First-principles data

1. Hf1 Si1 Ti1 (P-62m), (10-10) slab, film thickness 18.0 Å: rev-vdW-DF2 work function 3.94 eV
2. Cu3Au-type PtNi3, gallium atom occupying a platinum lattice site, 1 of 8 replaced: GGA-PBEsol density of states within about 0.4 eV of the Fermi level 1.470 states/eV per atom, spin polarisation near the Fermi level -49.22 %, net spin moment of the cell 16.93 μB, largest spin moment on one atom 0.654 μB